First-principles data

Formula  Space group  Case  Theory  Remark  Result
Ni3Si  #139  -  HSE03  -  DOS near EF (about ±0.2 eV) 0.602 states/eV per atom
AgCu4Al2  I4/mmm  (100) surface, 7.5 Å film  vdW-DF2  -  DOS near EF (about ±0.2 eV) 0.284 states/eV per atom
TiPd2In  P63/mmc  (10-10) surface, 11.4 Å film  r2SCAN  -  DOS near EF (about ±0.2 eV) 0.659 states/eV per atom
AgSr2  #12  (001) face, film thickness 7.5 Å  BEEF-vdW  -  DOS near EF (about ±0.2 eV) 0.940 states/eV per atom
Al2Ag2Co  #107  -  PBEsol  -  DOS near EF (about ±0.2 eV) 0.484 states/eV per atom; spin polarization P close to the Fermi level 5.35 %; Hill-averaged shear modulus GH 38.00 GPa; isotropic Young's modulus in the Voigt–Reuss–Hill (VRH) scheme 103.6 GPa; elastic modulus C11 157.2 GPa; elastic modulus C12 102.7 GPa
CuCaAs  #187  -  LDA  -  DOS near EF (about ±0.2 eV) 0.279 states/eV per atom; average vF 4.124 10⁵ m/s
Zn3Sr  #166  (11-20) face, film thickness 8.6 Å  r2SCAN+SOC  -  DOS near EF (about ±0.2 eV) 0.457 states/eV per atom
InNb4B2P  #187  (11-20) face, film thickness 8.2 Å  SG4  -  DOS near EF (about ±0.2 eV) 0.504 states/eV per atom
Y3Cu4Si2  C2/m  (001) surface, 7.7 Å film  r2SCAN  -  DOS near EF (about ±0.2 eV) 0.472 states/eV per atom
IrFe5  #123  (101) face, film thickness 10.7 Å  optB88-vdW  -  DOS near EF (about ±0.2 eV) 1.059 states/eV per atom; spin polarization P close to the Fermi level -8.36 %; maximum site-projected spin moment 3.126 μB
IrO3  #167  (11-20) face, film thickness 4.8 Å  PBEsol  -  DOS near EF (about ±0.2 eV) 0.425 states/eV per atom
PtZrGe  #186  -  PBEsol  -  DOS near EF (about ±0.2 eV) 0.263 states/eV per atom; Hill-averaged shear modulus GH 67.75 GPa; isotropic Young's modulus in the Voigt–Reuss–Hill (VRH) scheme 177.5 GPa; elastic modulus C11 272.9 GPa; elastic modulus C12 151.8 GPa; elastic modulus C13 97.53 GPa
Pd3Au3Cu2  Immm  (100) surface, 3.9 Å film  r2SCAN  -  DOS near EF (about ±0.2 eV) 0.543 states/eV per atom
Sn2In2Cu  #15  (110) face, film thickness 11.2 Å  HSE06  doubtful  DOS near EF (about ±0.2 eV) 0.327 states/eV per atom
Cr2W  #139  -  r2SCAN  -  DOS near EF (about ±0.2 eV) 0.567 states/eV per atom; average vF 5.252 10⁵ m/s
Sn3NiPd2La3  #189  (10-10) face, film thickness 19.7 Å  r2SCAN  -  DOS near EF (about ±0.2 eV) 0.410 states/eV per atom
Ir3Si  #140  -  HSE06  -  DOS near EF (about ±0.2 eV) 0.407 states/eV per atom
rock-salt GdP  -  (001) face, film thickness 11.3 Å  LDA (VWN)  -  DOS near EF (about ±0.2 eV) 0.095 states/eV per atom; maximum site-projected spin moment 6.951 μB
Cu6NiPt  #12  (010) face, film thickness 7.3 Å  r2SCAN  doubtful  DOS near EF (about ±0.2 eV) 0.478 states/eV per atom
Sc2SiSe  #63  (110) face, film thickness 7.6 Å  r2SCAN+SOC  -  DOS near EF (about ±0.2 eV) 0.750 states/eV per atom
SnGaAg2Ba  #129  -  r2SCAN+SOC  -  DOS near EF (about ±0.2 eV) 0.484 states/eV per atom
Rh2Cr  -  slab cut parallel to the (010) plane, film thickness ca. 14 Å, Miller–Bravais indices {10-10} in the hexagonal parent, Ni substitution at the outermost Rh positions  BLYP  -  DOS near EF (about ±0.2 eV) 1.255 states/eV per atom; spin polarization P close to the Fermi level -1.25 %
PtTe  #131  (101) face, film thickness 3.4 Å  r2SCAN  doubtful  DOS near EF (about ±0.2 eV) 0.694 states/eV per atom
Ti4CO5  #12  (100) face, film thickness 12.2 Å  PBEsol  -  DOS near EF (about ±0.2 eV) 0.349 states/eV per atom